First-principles data

When monoclinic BiNa6O8Sb (#3) (biaxially strained by -4.5% in the (100) plane) is calculated with SevenNet-0 (machine-learned potential), the strain energy per atom is 23.10 meV atom⁻¹ and the mean in-plane normal stress in the tension-positive convention is -6.713 GPa. When face-centered cubic Pd (biaxially strained by -1% in the (001) plane) is calculated with MEAM (force field), the strain energy per atom is 1.431 meV atom⁻¹ and the mean in-plane normal stress in the tension-positive convention is -1.603 GPa. When rhombohedral GaInMgO4 (#160) (ε_[0001] = +1%, uniaxial) is calculated with GGA-PBE, the strain energy per atom is 0.641 meV atom⁻¹ and the stress along the uniaxial loading direction (positive for tension) is 1.703 GPa. When trigonal CsO7Pb2RbSn2 (#143) (uniaxial ε_[1-100] = +3%, ε⊥ = 0) is calculated with PET-MAD-S 1.6 (machine-learned potential), the strain energy per atom is 4.300 meV atom⁻¹ and the stress along the uniaxial loading direction (positive for tension) is 2.164 GPa. We ran PBE+D3(BJ) on monoclinic Cl4Sn (#13) (biaxially strained by +2.4% in the (001) plane) and found that its strain energy per atom is 1.111 meV atom⁻¹ and its mean in-plane normal stress in the tension-positive convention is 0.376 GPa. We ran GGA-PBEsol on monoclinic Ag5In4Sn (#8) (biaxially strained by +1% in the (010) plane) (remark: doubtful) and found that its strain energy per atom is 0.950 meV atom⁻¹. When HfTa2W2C5 (Imm2) (+2.4% uniaxial strain along [010]) is calculated with SevenNet-l3i5 (machine-learned potential), the strain energy per atom is 8.996 meV atom⁻¹ and the stress along the uniaxial loading direction (positive for tension) is 10.29 GPa. When orthorhombic O8SiSn3 (#71) (biaxially strained by +0.75% in the (001) plane) is calculated with rigid-ion Morse (force field), the strain energy per atom is 1.744 meV atom⁻¹ and the mean in-plane normal stress in the tension-positive convention is 3.314 GPa. We ran PET-OMat-S (machine-learned potential) on tetragonal O3RuSr (#140) (ε_[110] = +1%, uniaxial) and found that its strain energy per atom is 0.827 meV atom⁻¹ and its stress along the uniaxial loading direction (positive for tension) is 2.049 GPa. We ran PET-OMAD-S (machine-learned potential) on CuPt-ordered GaInP2 (#160) (biaxially strained by -1% in the (0001) plane) and found that its strain energy per atom is 2.013 meV atom⁻¹ and its mean in-plane normal stress in the tension-positive convention is -1.452 GPa. When cubic MnNiRhSn (#216) (biaxially strained by +3% in the (111) plane) is calculated with PET-OMat-S (machine-learned potential), the strain energy per atom is 22.46 meV atom⁻¹ and the mean in-plane normal stress in the tension-positive convention is 7.802 GPa. We ran PET-OMat-S (machine-learned potential) on hexagonal CoFe2Ni (#187) (biaxially strained by -1% in the (11-20) plane) and found that its strain energy per atom is 2.803 meV atom⁻¹ and its mean in-plane normal stress in the tension-positive convention is -4.432 GPa. When NaSrP (P-62m) (+0.5% biaxial strain in the (0001) plane) is calculated with GGA-PBE, the strain energy per atom is 0.222 meV atom⁻¹ and the mean in-plane normal stress in the tension-positive convention is 0.401 GPa. We ran MACE-MPA-0 (machine-learned potential) on cubic Bi4GdLa3Pt4 (#215) (uniaxial ε_[001] = +1.5%, ε⊥ = 0) and found that its strain energy per atom is 2.373 meV atom⁻¹ and its stress along the uniaxial loading direction (positive for tension) is 1.780 GPa. We ran GFN1-xTB (tight binding) on Ga3AlPAs3 (Cm) (+1.6% biaxial strain in the (010) plane) and found that its strain energy per atom is 4.021 meV atom⁻¹ and its mean in-plane normal stress in the tension-positive convention is 1.774 GPa. We ran PET-OMAD-S+D3(BJ) (machine-learned potential) on rhombohedral Al2GaIn2N5 (#160) (biaxially strained by -2.4% in the (0001) plane) and found that its strain energy per atom is 16.13 meV atom⁻¹ and its mean in-plane normal stress in the tension-positive convention is -9.026 GPa. We ran GGA-PBEsol on monoclinic Br6K2Sn (#14) (biaxially strained by -0.5% in the (001) plane) and found that its strain energy per atom is 0.088 meV atom⁻¹ and its mean in-plane normal stress in the tension-positive convention is -0.059 GPa. We ran PET-OMAD-S (machine-learned potential) on Ni4SiGe3 (Pm) (-1% biaxial strain in the (001) plane) and found that its strain energy per atom is 1.834 meV atom⁻¹ and its mean in-plane normal stress in the tension-positive convention is -2.297 GPa. When ZrTiSi2 (P21/m) (+0.5% biaxial strain in the (010) plane) is calculated with MACE-MPA-0 (machine-learned potential), the strain energy per atom is 0.705 meV atom⁻¹ and the mean in-plane normal stress in the tension-positive convention is 1.380 GPa. We ran EAM (force field) on WMo (Amm2) (-0.75% uniaxial strain along [010]) and found that its strain energy per atom is 1.075 meV atom⁻¹ and its stress along the uniaxial loading direction (positive for tension) is -2.901 GPa. We ran GGA-PBE on Mg3ZnO4 (Pm-3m) (-0.5% uniaxial strain along [110]) and found that its strain energy per atom is 0.227 meV atom⁻¹ and its stress along the uniaxial loading direction (positive for tension) is -1.337 GPa. When monoclinic CuMnO2 (+5.4% shear, axes [001] and [010]) is calculated with MACE-MPA-0 (machine-learned potential) (remark: not the ground state), the strain energy per atom is 2.599 meV atom⁻¹ and the shear component of the stress tensor is 1.306 GPa. We ran CHGNet 0.3.0 (machine-learned potential) on yavapaiite-type BaGeO8P2 (#12) (ε_[100] = -1%, uniaxial) and found that its strain energy per atom is 0.292 meV atom⁻¹ and its stress along the uniaxial loading direction (positive for tension) is -0.697 GPa. We ran r²SCAN on rhombohedral CdSeTeZn (#160) (+2.4% biaxial strain in (10-10), no Poisson relaxation) and found that its strain energy per atom is 11.23 meV atom⁻¹ and its mean in-plane normal stress in the tension-positive convention is 2.470 GPa. We ran LDA on a sheet of BiSbSe3 (+1.2% biaxial strain in its plane) and found that its strain energy per atom is 2.362 meV atom⁻¹ and its mean in-plane stress (σxx + σyy)/2 (negative in compression) is 1.070 N/m. When Y3In5N8 (Cmm2) (-1.2% biaxial strain in the (001) plane) is calculated with LDA, the strain energy per atom is 4.740 meV atom⁻¹ and the mean in-plane normal stress in the tension-positive convention is -4.674 GPa. When monoclinic Ge2NiPd (#11) (biaxially strained by +3% in the (010) plane) is calculated with PET-OMAD-S (machine-learned potential), the strain energy per atom is 7.097 meV atom⁻¹ and the mean in-plane normal stress in the tension-positive convention is 2.643 GPa. We ran MACE-MPA-0 (machine-learned potential) on cubic Na2NbO6Ta (#225) (ε_[110] = +2%, uniaxial) and found that its strain energy per atom is 3.426 meV atom⁻¹ and its stress along the uniaxial loading direction (positive for tension) is 4.327 GPa. We ran rev-vdW-DF2 on rhombohedral Sb2Se2SnTe2 (#160) (ε_[1-100] = +3%, uniaxial) and found that its strain energy per atom is 4.082 meV atom⁻¹ and its stress along the uniaxial loading direction (positive for tension) is 1.481 GPa. We ran GGA-PBEsol on monoclinic CdMgO3Zn (#8) (ε_[001] = +1%, uniaxial) and found that its strain energy per atom is 0.113 meV atom⁻¹ and its stress along the uniaxial loading direction (positive for tension) is 0.452 GPa. When Ti2W5 (Fmmm) (+2% uniaxial strain along [100]) is calculated with PET-OMAD-S (machine-learned potential), the strain energy per atom is 3.998 meV atom⁻¹ and the stress along the uniaxial loading direction (positive for tension) is 4.124 GPa. We ran PET-MAD-S 1.6 (machine-learned potential) on Ni2PI (Cm) (+2.4% biaxial strain in the (001) plane) and found that its strain energy per atom is 12.87 meV atom⁻¹ and its mean in-plane normal stress in the tension-positive convention is 4.838 GPa.